Relaxed structures from a DFT study of Mo substituting for Ni at the coincidence interface of NiAl(110) with bcc Ta(110)

They can include metastable forms and reference structures, such as a clean host or a free molecule. Learned potentials proposed many of the starting structures, and made any amorphous part.

A slab (Al48MoNi47Ta36), relaxed in r2SCAN with the first 21 atoms held:
132
Lattice="8.5906 0 0 2.8635 8.0993 0 0 0 36.48" pbc="T T F"
Ta 1.503 1.775 13.38
Ta 4.367 1.775 13.38
Ta 7.23 1.775 13.38
Ta 3.086 4.408 13.448
Ta 5.95 4.408 13.448
Ta 8.814 4.408 13.448
Ta 4.67 7.041 13.38
Ta 7.533 7.041 13.38
Ta 10.397 7.041 13.38
Ni 1.654 0.359 15.676
Ni 4.518 0.359 15.676
Ni 7.381 0.359 15.676
Al 3.048 2.416 15.734
Al 5.911 2.416 15.734
Al 8.775 2.416 15.734
Ni 1.654 4.408 15.704
Ni 4.518 4.408 15.704
Ni 7.382 4.408 15.704
Al 3.125 6.4 15.734
Al 5.989 6.4 15.734
Al 8.852 6.4 15.734
Mo 4.045 1.708 4.807
Ta 0.224 0.391 6.444
Ta 5.931 0.382 6.395
Ta 2.161 3.037 6.387
Ta 7.866 3.029 6.446
Ta 9.766 5.768 6.438
Ta 6.983 5.73 6.452
Ta 3.962 5.813 6.455
Ta 3.051 0.297 6.577
Ta 5.034 3.12 6.574
Ta 1.196 1.717 8.733
Ta 6.915 1.703 8.736
Ta 3.08 4.426 8.719
Ta 8.825 4.4 8.692
Ta 7.856 7.101 8.733
Ta 10.701 7.127 8.703
Ta 4.057 1.708 8.838
Ta 5.985 4.435 8.752
Ta 4.951 7.097 8.768
Ta 2.167 3.084 11.045
Ta 5.04 3.079 11.049
Ta 7.897 3.082 11.04
Ta 9.736 5.742 11.025
Ta 0.221 0.358 11.085
Ta 3.08 0.362 11.101
Ta 5.948 0.358 11.095
Ta 4.007 5.737 11.053
Ta 6.867 5.748 11.055
Al 0.223 0.359 17.728
Al 3.087 0.359 17.728
Al 5.95 0.359 17.729
Ni 1.645 2.36 17.749
Ni 4.508 2.36 17.748
Ni 7.372 2.361 17.748
Al 3.086 4.407 17.749
Al 5.95 4.407 17.749
Al 8.814 4.407 17.749
Ni 4.528 6.455 17.745
Ni 7.393 6.456 17.745
Ni 10.255 6.455 17.743
Ni 1.654 0.36 19.765
Ni 4.519 0.359 19.766
Ni 7.382 0.358 19.766
Al 3.084 2.384 19.774
Al 5.948 2.384 19.774
Al 8.811 2.384 19.776
Ni 1.655 4.409 19.775
Ni 4.518 4.409 19.775
Ni 7.382 4.408 19.774
Al 3.089 6.433 19.768
Al 5.953 6.433 19.768
Al 8.817 6.433 19.768
Al 0.223 0.361 21.793
Al 3.088 0.359 21.792
Al 5.949 0.36 21.792
Ni 1.656 2.378 21.805
Ni 4.518 2.38 21.801
Ni 7.38 2.382 21.804
Al 3.088 4.408 21.797
Al 5.949 4.408 21.797
Al 8.814 4.407 21.798
Ni 4.52 6.44 21.787
Ni 7.382 6.436 21.787
Ni 10.246 6.438 21.792
Ni 1.66 0.359 23.818
Ni 4.52 0.356 23.814
Ni 7.376 0.361 23.811
Al 3.097 2.384 23.835
Al 5.94 2.385 23.835
Al 8.813 2.384 23.832
Ni 1.661 4.407 23.818
Ni 4.517 4.411 23.823
Ni 7.377 4.408 23.825
Al 3.086 6.436 23.815
Al 5.95 6.433 23.815
Al 8.814 6.43 23.815
Al 0.222 0.364 25.826
Al 3.089 0.361 25.84
Al 5.948 0.358 25.836
Al 3.089 4.411 25.84
Al 5.948 4.408 25.844
Al 8.814 4.404 25.829
Ni 4.518 6.441 25.847
Ni 7.382 6.428 25.847
Ni 10.245 6.434 25.848
Ni 1.68 2.389 25.865
Ni 4.518 2.385 25.924
Ni 7.357 2.379 25.864
Ni 4.522 0.347 27.836
Ni 1.646 0.361 27.839
Ni 7.384 0.375 27.834
Al 8.814 2.384 27.828
Ni 1.653 4.395 27.838
Ni 4.514 4.422 27.84
Ni 7.391 4.409 27.844
Al 3.081 6.441 27.863
Al 5.95 6.434 27.869
Al 8.82 6.428 27.863
Al 3.121 2.377 27.971
Al 5.915 2.392 27.971
Ni 1.565 2.381 29.764
Ni 7.472 2.387 29.764
Ni 4.501 6.356 29.789
Ni 10.246 6.434 29.778
Ni 7.399 6.512 29.788
Al 3.035 0.351 29.917
Al 5.989 0.383 29.916
Al 3.048 4.385 29.917
Al 6.002 4.418 29.918
Al 0.231 0.33 29.989
Al 8.806 4.439 29.99

A slab (Al48MoNi47Ta36, net moment 0.7 μB), relaxed in r2SCAN with the first 21 atoms held:
132
Lattice="8.5906 0 0 2.8635 8.0993 0 0 0 36.48" pbc="T T F"
Ta 1.503 1.775 13.38
Ta 4.367 1.775 13.38
Ta 7.23 1.775 13.38
Ta 3.086 4.408 13.448
Ta 5.95 4.408 13.448
Ta 8.814 4.408 13.448
Ta 4.67 7.041 13.38
Ta 7.533 7.041 13.38
Ta 10.397 7.041 13.38
Ni 1.654 0.359 15.676
Ni 4.518 0.359 15.676
Ni 7.381 0.359 15.676
Al 3.048 2.416 15.734
Al 5.911 2.416 15.734
Al 8.775 2.416 15.734
Ni 1.654 4.408 15.704
Ni 4.518 4.408 15.704
Ni 7.382 4.408 15.704
Al 3.125 6.4 15.734
Al 5.989 6.4 15.734
Al 8.852 6.4 15.734
Ta 0.222 0.359 6.506
Ta 3.086 0.359 6.505
Ta 5.95 0.359 6.506
Ta 2.13 3.048 6.504
Ta 4.993 3.047 6.504
Ta 7.857 3.047 6.504
Ta 4.043 5.77 6.504
Ta 6.907 5.77 6.504
Ta 9.77 5.77 6.504
Ta 1.19 1.706 8.745
Ta 4.053 1.706 8.745
Ta 6.917 1.706 8.745
Ta 3.086 4.409 8.727
Ta 5.95 4.409 8.727
Ta 8.813 4.409 8.727
Ta 4.983 7.111 8.745
Ta 7.846 7.111 8.745
Ta 10.71 7.111 8.745
Ta 2.167 3.079 11.049
Ta 5.03 3.079 11.049
Ta 7.894 3.079 11.049
Ta 4.006 5.737 11.049
Ta 6.869 5.737 11.049
Ta 9.733 5.737 11.049
Ta 0.223 0.359 11.101
Ta 3.087 0.359 11.101
Ta 5.95 0.359 11.101
Al 0.223 0.359 17.728
Al 3.086 0.359 17.728
Al 5.95 0.359 17.729
Ni 1.645 2.36 17.747
Ni 4.508 2.361 17.747
Ni 7.372 2.362 17.747
Al 3.087 4.409 17.749
Al 5.95 4.409 17.749
Al 8.814 4.409 17.749
Ni 4.528 6.456 17.745
Ni 7.392 6.456 17.746
Ni 10.255 6.456 17.746
Ni 1.654 0.359 19.767
Ni 4.518 0.36 19.767
Ni 7.382 0.36 19.767
Al 3.084 2.385 19.772
Al 5.947 2.385 19.772
Al 8.811 2.385 19.771
Ni 1.654 4.409 19.775
Ni 4.518 4.409 19.776
Ni 7.382 4.41 19.776
Al 3.089 6.433 19.771
Al 5.953 6.434 19.769
Al 8.817 6.434 19.771
Al 0.224 0.36 21.796
Al 3.086 0.361 21.793
Al 5.95 0.36 21.793
Ni 1.652 2.384 21.793
Ni 4.518 2.381 21.799
Ni 7.383 2.378 21.794
Al 3.087 4.41 21.797
Al 5.951 4.409 21.798
Al 8.812 4.41 21.801
Ni 4.521 6.439 21.792
Ni 7.38 6.439 21.792
Ni 10.246 6.439 21.796
Ni 1.661 0.363 23.817
Ni 4.514 0.361 23.814
Ni 7.379 0.36 23.816
Al 3.084 2.387 23.824
Al 5.952 2.384 23.824
Al 8.813 2.386 23.828
Ni 1.657 4.411 23.824
Ni 4.522 4.41 23.821
Ni 7.375 4.407 23.825
Al 3.092 6.435 23.82
Al 5.95 6.435 23.824
Al 8.808 6.434 23.82
Al 0.226 0.36 25.828
Al 3.089 0.363 25.85
Al 5.944 0.364 25.843
Al 3.092 4.408 25.846
Al 8.81 4.411 25.832
Ni 10.245 6.436 25.837
Ni 1.662 2.392 25.873
Ni 4.518 2.385 25.855
Ni 7.374 2.38 25.873
Al 5.947 4.408 25.853
Ni 4.523 6.422 25.865
Ni 7.377 6.449 25.865
Ni 1.639 0.352 27.838
Ni 7.396 0.356 27.835
Ni 1.64 4.417 27.84
Ni 7.397 4.42 27.843
Al 3.084 6.426 27.848
Al 8.816 6.446 27.848
Ni 4.518 0.369 27.888
Al 3.081 2.383 27.895
Al 5.955 2.388 27.895
Al 8.813 2.386 27.883
Ni 4.518 4.403 27.892
Al 5.95 6.436 27.882
Ni 1.616 2.378 29.821
Ni 7.42 2.396 29.821
Ni 4.478 6.417 29.781
Ni 10.245 6.436 29.753
Ni 7.422 6.455 29.78
Al 3.015 0.29 30.003
Al 6.031 0.314 30.015
Al 0.219 0.352 29.969
Al 8.817 4.421 29.97
Al 3.005 4.459 30.018
Al 6.021 4.484 30.005
Mo 4.518 2.387 30.07
